clean AlN(11-20), neutral Zn atom on Al's site, 1.07 nm² cell by HSE06-D3(BJ)//r²SCAN+rVV10 (remark: r2SCAN+rVV10 missed its lab check; its electronic state is in doubt) → segregation energy from the fifth atomic layer to the surface layer, negative if favorable -1.27 eV, segregation energy from the fifth atomic layer to the second atomic layer (negative if favourable) -0.35 eV, segregation energy to the third atomic layer referenced to the fifth, negative if favourable -0.16 eV, segregation energy from the fifth atomic layer to the fourth atomic layer (negative if favourable) -0.14 eV